Simulation summary

## LiBa2NiO4 (I-4)
r2SCAN+U results
formation energy: -2.05 eV/atom

## Mn2TaAs2F3 (Cm)
r2SCAN+rVV10 results
formation energy: -1.61 eV/atom

## BPd6Sn2 (Fm-3m)
r²SCAN results
formation energy: -0.41 eV/atom

## Al2LiPt (Fm-3m)
r²SCAN results
formation energy: -0.89 eV/atom

## Lu2ThO4F2 (P-3m1)
r²SCAN results
formation energy: -4.12 eV/atom

## B3CCr (Pmn21)
r²SCAN results
formation energy: 0.08 eV/atom

## ordered Ba0.5Sr0.5MoO3 (P4/mmm)
GGA-PBEsol results
formation energy: -2.51 eV/atom

## Be3Fe (I4/mmm)
r²SCAN results
formation energy: -0.15 eV/atom

## Ge (Fmmm)
GGA-PBE results
formation energy: 0.24 eV/atom

## NaCl·H2O (Pmma)
r2SCAN+rVV10 results
formation energy: -1.49 eV/atom

## Ti2MoB4 (Imm2)
r²SCAN results
formation energy: -0.96 eV/atom

## Br4LaRb (R-3m)
HSEsol results
formation energy: -2.11 eV/atom

## CoLuSi (P-62m)
r²SCAN results
formation energy: -0.63 eV/atom

## Ag2O (Fd-3m)
GGA-PBE results
formation energy: 0.10 eV/atom
experiment: Ag2O (Pn-3m): formation enthalpy = -31.05 kJ/mol (298.15 K)

## F6He2MnMo (Fm-3m)
r²SCAN results
formation energy: -2.22 eV/atom

## Co3F5O (Cm)
r²SCAN results
formation energy: -2.02 eV/atom